Measurements on KI (Fm-3m) at ambient pressure find a Young's modulus of 14 GPa. Measurements on KI (NaCl structure, Fm-3m) at ambient pressure find a shear modulus of 5.96 GPa (polycrystal, 298 K, Voigt-Reuss-Hill average of single-crystal constants, from single-crystal elastic constants). At the PBE+D3 level, KI in P6₃/mmc (under 1 GPa) shows a G_VRH of 5.54 GPa, an isotropic Young's modulus in the Voigt–Reuss–Hill (VRH) scheme of 14.83 GPa, an elastic stiffness coefficient c11 of 19.56 GPa, an elastic stiffness coefficient c12 of 14.14 GPa and an elastic stiffness coefficient c13 of 11.02 GPa.
According to PET-OMAD-S (machine-learned potential), CuInO₂ in R3m (-0.75% strain applied along the [112̄0] axis) has a ΔE vs. the undeformed cell of 0.090 meV atom⁻¹ and a stress along the uniaxial loading direction (positive for tension) of -0.169 GPa.